DFT results

Crystal  Symmetry  Case  Method  Remark  Result
tetragonal CaPd₄Bi₂  P4₂/mnm  -  DFT-HSE06  -  calculated band gap 0.0 eV
ZrRh5In4  P4/mmm  (110) surface, 6.9 Å film  DFT-PBEsol  -  density of states within about 0.2 eV of the Fermi level 0.581 states/eV per atom
orthorhombic Ti₄Mn₃Rh  Pmmm  Cu incorporated on the Mn sublattice (site 1 of 2), 1 in 12  DFT-r2SCAN  doubtful  substitution energy 0.5 eV
orthorhombic Co₄Ni (001)  Immm  18.3 Å film  DFT-r2SCAN  doubtful: it includes the strain energy of another functional's geometry  surface energy 2.7 J/m²
tetragonal Ca₂Rh₃NiGa₄  P4̄m2  neutral antisite Ga on the Rh sublattice (4-fold site), 30-atom cell  rMS-RPBEl  -  density of states within about 0.4 eV of the Fermi level 0.463 states/eV per atom
orthorhombic Al₃InCu₂  Fmm2  -  DFT-r2SCAN  -  reflectance at 589 nm 72.36 %; refractive index at 589 nm 3.339; extinction coefficient at 589 nm 5.431; refractive index at 193 nm 0.521; extinction coefficient at 193 nm 2.152
Bi2Sb2Te3  R-3m  -  PET-OMat-S+D3(BJ) (machine-learned potential)  -  volume 32 Å³ per atom
tetragonal ScMn₂Ga₄ (101)  I4/mmm  11.9 Å film  SOGGA  -  density of states within about 0.2 eV of the Fermi level 0.786 states/eV per atom; spin polarisation near the Fermi level -20.50 %; largest spin moment on one atom 3.445 μB
orthorhombic In₄GeS₃  Pmmn  -  DFT-r2SCAN  -  density of states within about 0.4 eV of the Fermi level 0.234 states/eV per atom
monoclinic InGaAlN₂P  C2  -  DFT-r2SCAN  -  density of states within about 0.4 eV of the Fermi level 0.053 states/eV per atom; energy of mixing from Ga2AlN2P and In2AlN2P in the Imm2 structure 5.032 meV/atom
CeScSi  I4/mmm  (001) surface, 7.8 Å film  DFT-PBEsol  doubtful  net moment 0.5 μB per atom
orthorhombic Cs₂CuAgO₂  Fmmm  -  DFT-PBEsol  doubtful  mean electronic relative permittivity 4.110; long-wavelength refractive index (mean over directions) 2.027
MgIn2HfO6  R3  neutral In-on-Hf antisite, 40-atom cell  DFT-r2SCAN  -  net spin moment of the cell 1 μB; largest spin moment on one atom 0.128 μB
tetragonal FeRhAl₂  P4/mmm  -  DFT-PBEsol  -  bulk modulus 203 GPa
monoclinic Sr₂CuP₂O₈ (001)  C2/m  18.8 Å film  r2SCAN+D3(BJ)-ATM  not the ground state  electron affinity 4.6 eV
PbZrO3  Imma  Y substituting for Zr, 1 in 6  r2SCAN+rVV10  -  substitution energy 2.5 eV
monoclinic LiLa₂SbO₆  P2₁/c  -  M06-HF  -  calculated widest gap near the Fermi level 13.27 eV; calculated gap between filled and empty levels 13.27 eV
rhombohedral Co₃Cu₂ (101̄1)  R3̄m  6.4 Å film  r2SCAN+rVV10  -  work function 4.6 eV
orthorhombic PbTi₂O₅ (100)  Pmmn  5.6 Å film  WC  -  ionization potential 5.2 eV
tetragonal KIn₂ClBr₂  I4/mmm  -  DFT-PBEsol  -  static permittivity 23
tetragonal SrNi₄In₂ (101)  I4/mcm  13.8 Å film  r2SCAN+rVV10  -  work function 3.6 eV
rhombohedral Sn₃Ge₄SeTe₆  R3m  P incorporated on the Se sublattice, 1 in 4  DFT-r2SCAN  -  lattice constant a 4.239 Å; lattice constant c 78.82 Å; mean distance from the doped site to its 6 nearest neighbours 2.870 Å; change in volume per atom -1.165 %
Pt5Se7Te3  P1  Br substituting for Te (site 3 of 3), 1 in 6  rVV10  -  substitution energy 0.2 eV
La2PdAs  Cmcm  (001) surface, 6.5 Å film  DFT-PBEsol  -  work function 3.1 eV
tetragonal Zr₂Ir₂NiCuAl₂  P4̄m2  Hf incorporated on the Zr sublattice, 12.5% Hf  HSEsol  doubtful: the cells may differ in a second way, such as a distortion that only some of them made, so their differences needn't come from the stated change  density of states within about 0.4 eV of the Fermi level 0.463 states/eV per atom
tetragonal Hg₃Zn₄S₇  I4̄m2  -  HSEsol+SOC  -  calculated widest gap near the Fermi level 1.580 eV; calculated gap between filled and empty levels 1.580 eV
tetragonal ScMnRuSi₂  I4̄m2  -  PET-OMat-S (machine-learned potential)  -  lowest optical phonon at the zone centre (negative if imaginary) 163.5 cm⁻¹
MnAgIn2Se2S2  Fmm2  -  PBEsol+DMFT  -  largest lasting moment of a d shell in the paramagnet 4.156 μB; largest instantaneous moment of a d shell 4.221 μB
monoclinic KH₃Cu₂P₂O₈F₂  C2/m  neutral O vacancy defect (site 3 of 3), 36-atom cell  DFT-r2SCAN  -  net spin moment of the cell 4 μB; largest spin moment on one atom 0.752 μB
double perovskite La₂NiRuO₆ (010)  -  8.5 Å film  DFT-HSE06  -  net moment 0.4 μB per atom
rhombohedral FePd₃ (112̄0)  R3̄m  5.4 Å film  DFT (LDA)  doubtful: it includes the strain energy of another functional's geometry  surface energy 2.4 J/m²
monoclinic Ag₄Bi₂Sb₂TeSe₇  P2/m  far pair  DFT-r2SCAN  -  interaction energy of the pair (negative for attraction) 0.024 eV